Calculations on Ni3CrTe4 in P-43m, cubic with DFT (r2SCAN) yield a net magnetization of 0.00 Bohr magnetons per atom.
Calculations on Ba3Ga2O6 (110) in I4/mmm, tetragonal with DFT (r2SCAN) yield a surface energy of 0.65 J m⁻².
Calculations on CeAsS (211) in Pnma, orthorhombic with r2SCAN+rVV10 yield a surface energy of 0.83 J m⁻².
Calculations on Cs2MnTe2 (010) in Ibam, orthorhombic with DFT (r2SCAN) (remark: on (010), C next to Cs, H to Te) yield a r2SCAN dissociative adsorption energy of CH4 (adjacent fragments) of 3.25 eV.
Calculations on AgCuHgSiS4 in I-4, tetragonal with DFT (r2SCAN) yield a ρ_calc of 5.31 g/cm3, an energy above the convex hull of competing phases of 7 meV/atom and an atomization energy per atom of 3.41 eV/atom.
Calculations on Nb3Al2N in P4132 with DFT (r2SCAN) yield a surface energy for the energetically favored orientation and termination of 2.18 J m⁻² and a work function Φ for the most stable facet and termination of 4.37 eV.
Calculations on Li3BaMnN3 in R-3, rhombohedral with DFT (r2SCAN) yield a max. atomic moment of 1.79 μB and a saturation magnetisation μ_0M_s of 0.00 T.
With DD-RSH-CAM with spin-orbit coupling, we obtain for ordered Mg0.2Cd0.8O in P3m1, trigonal a calculated E_g^dir − E_g (DD-RSH-CAM) of 0.00 eV.
With r2SCAN for the defects, against the other code's G0W0 band edges, we obtain for Lu3SbO7 in Cmcm, orthorhombic a p-type doping limit above the G0W0 VBM of 1.74 eV and an n-type doping limit below the G0W0 CBM of 1.26 eV.
With r2SCAN+rVV10, we obtain for CO2 (10-14) in R-3c, rhombohedral an E_vac − E_VBM of 9.22 eV.
With r2SCAN+rVV10, we obtain for Sr2Mg12Pd7 in P-6 a ρ_calc of 4.73 g/cm3, an energy above the convex hull of competing phases of 26 meV/atom, an atomization energy per atom of 3.19 eV/atom and a DOS at the Fermi level of 0.33 per eV per atom.
With r2SCAN+rVV10, we obtain for a neutral oxygen-site vacancy in Pb3GeO5 in P21, monoclinic (O-rich conditions) a formation enthalpy of 3.42 eV.
Calculations on lithium on the yttrium site in Y2WO6 in P2/c, monoclinic with r2SCAN, against HSE06's band edges yield a donor transition level below the conduction band minimum of 3.45 eV, an acceptor charge transition level referenced to the VBM of 1.58 eV and a deepest defect level measured from the nearest band edge of 1.58 eV.
With DFT (r2SCAN), we obtain for Ni2GaGe3 in C2221, orthorhombic a compression modulus of 127 GPa.
With DFT (r2SCAN), we obtain for Be in P63/mmc, hexagonal (spin-restricted) a ΔH_f of 0.00 eV/atom.
With the study of adsorption in BEEF-vdW (on RPBE's structures), we obtain for La2NiSi (001) in Amm2, orthorhombic a BEEF-vdW ensemble uncertainty in the H adsorption energy of 0.07 eV, a BEEF-vdW ensemble uncertainty in the S adsorption energy of 0.19 eV and a BEEF-vdW ensemble uncertainty in the adsorption energy difference between H and S of 0.18 eV.